When the reaction CH2CHCH2* + O* → CH2CHCH* + OH* on the Rh(100) surface is calculated with rev-vdW-DF2, the d(C–H) at the transition state for the bond being cleaved is 1.43 Å, the forming H-O bond distance at the TS is 1.18 Å, the ν_imag of the transition state (magnitude, slab frozen) is 1237 1/cm, the net Bader charge of the adsorbate at the transition state is -0.83 e and the ZPE correction to the forward barrier is -0.18 eV.

We ran DFT-HSE06 on the hydrogen interstitial (H_i) in the vicinity of the Al2O3–4H-SiC(0001) interface (0.2 Å past interface 2 into amorphous Al2O3 on the 4H-SiC(000-1) C face, bonds to 1 C when charged +1, to 1 C when charged -1) (remark: one site in one model; shallow levels aren't counted; includes a wider rearrangement of the stack) and found that its stable charge state q at EF = EV (4H-SiC) is 1 e and its thermodynamically stable charge state with the Fermi level at the 4H-SiC CBM is -1 e.

We ran r2SCAN+rVV10 on rescaled r2SCAN geometries on one Cl atom captured by the N monovacancy in niobium nitride (Nb2N) in P-31m, no. 162 (most stable of the inequivalent N sites, Cl next to 6 Nb, N vacancy formation counted, Cl source HCl → H2, removed N referenced to pure N) (remark: not checked against measurements) and found that its E_sol (no ZPE) is 6.02 eV and its ΔE_sol (with r2SCAN ZPE correction) is 6.04 eV.

When near-interfacial V_O defect with one N atom added, a-SiO2 on a-InGaZnO4, model #2 (0.5 Å from interface 2 on the amorphous SiO2 side) is calculated with DFT-HSE06 (remark: one site in one model; includes a wider rearrangement of the stack; this method missed its lab check), the thermodynamic charge-state transition energy (+3/+2) measured from the valence band top of amorphous InGaZnO4 is 1.23 eV.